tetragonal ScGaAl2N4 (P-42m), -4.5% strain applied along the [001] axis / WC / elastic strain energy 8.279 meV atom⁻¹ / uniaxial stress (tension positive) -4.379 GPa
cubic TiPtSi (F-43m), under biaxial strain of +2% in the (110) plane / r2SCAN / elastic strain energy 12.44 meV atom⁻¹ / mean biaxial stress (tension positive) 5.871 GPa
orthorhombic CsRbTe2 (Pmc21), +2% biaxial (001) strain at constant perpendicular cell length / r2SCAN / elastic strain energy 2.877 meV atom⁻¹ / mean biaxial stress (tension positive) 0.499 GPa
trigonal SrCa2As2 (P-3m1), under biaxial strain of +1.2% in the (0001) plane / PBEsol / elastic strain energy 1.686 meV atom⁻¹ / mean biaxial stress (tension positive) 0.754 GPa
cubic Sr2AlNbO6 (Fm-3m), +4.5% strain applied along the [111] axis / r²SCAN+D3(BJ)+SOC / elastic strain energy 21.98 meV atom⁻¹ / uniaxial stress (tension positive) 13.17 GPa
rhombohedral MgSnBr6 (R-3), under biaxial strain of -1.5% in the (0001) plane / LDA / elastic strain energy 2.264 meV atom⁻¹ / mean biaxial stress (tension positive) -0.867 GPa
open-framework Si (Si24), -1.6% strain applied along the [010] axis / GFN1-xTB (tight binding) / elastic strain energy 2.434 meV atom⁻¹ / uniaxial stress (tension positive) -2.048 GPa
trigonal HfSn2O6 (P-31m), +1.2% strain applied along the [0001] axis / LDA / elastic strain energy 0.735 meV atom⁻¹ / uniaxial stress (tension positive) 1.630 GPa